PbGd2NiO5 [Immm] by DFT (PBEsol) => density of states within about 0.2 eV of the Fermi level 0.225 states/eV per atom, spin polarisation near the Fermi level -47.43 %, largest spin moment on one atom 6.767 μB
Hf₄CN [I-4m2], using the Ti₄CN cell parameters by DFT (r2SCAN) => density of states within about 0.2 eV of the Fermi level 0.340 states/eV per atom
Ni₂Pd₂CoMn [P2/m] by HISS (remark: doubtful: the cell isn't fully relaxed) => density of states within about 0.2 eV of the Fermi level 0.312 states/eV per atom, spin polarisation near the Fermi level -39.88 %, largest spin moment on one atom 4.219 μB
In₂Ir₂Ca [I4/mmm], under uniaxial strain of +3% in the [001] direction by vdW-DF-C09 => density of states within about 0.2 eV of the Fermi level 0.482 states/eV per atom, energy relative to the unstrained cell 5.002 meV/atom, uniaxial stress, positive in tension 2.806 GPa
PtBaN [P4₂/mmc], [100]–[001] shear strain: +4.5% by DFT (r2SCAN) => density of states within about 0.2 eV of the Fermi level 0.284 states/eV per atom, energy relative to the unstrained cell 4.408 meV/atom, shear stress 1.492 GPa
Ga₂Pd₃Ni₃ [Pmmm] by DFT (r2SCAN) => density of states within about 0.2 eV of the Fermi level 0.611 states/eV per atom, spin polarisation near the Fermi level -66.69 %, shear modulus (Hill average) 67.37 GPa, Young's modulus (Hill average) 180.1 GPa, largest spin moment on one atom 0.564 μB, Poisson's ratio (Hill average) 0.337
Cr2NbWN4 [P3m1], +1.6% biaxial strain in the (0001) plane by WC => density of states within about 0.2 eV of the Fermi level 0.432 states/eV per atom
NiPtHf₂ [P2₁/m] by DFT (PBEsol) => density of states within about 0.2 eV of the Fermi level 0.588 states/eV per atom
Li₃Ag₂Au₄ [C2/m] by WC => density of states within about 0.2 eV of the Fermi level 0.246 states/eV per atom
Ni₃Pd [I4/mmm] by DFT (PBEsol) => density of states within about 0.2 eV of the Fermi level 1.621 states/eV per atom, spin polarisation near the Fermi level -79.95 %, shear modulus (Hill average) 94.64 GPa, Young's modulus (Hill average) 248.1 GPa, elastic constant C11 296.9 GPa, elastic constant C12 182.6 GPa
PdMn₂Zr₃ [P4/mmm] by DFT (PBEsol) (remark: doubtful: the average over energy may be far from the value at the Fermi level itself, and can even change the other way) => density of states within about 0.2 eV of the Fermi level 0.573 states/eV per atom
A15 IrV₃, [110]–[001] shear strain: +3% by optB88-vdW (remark: doubtful) => density of states within about 0.2 eV of the Fermi level 0.761 states/eV per atom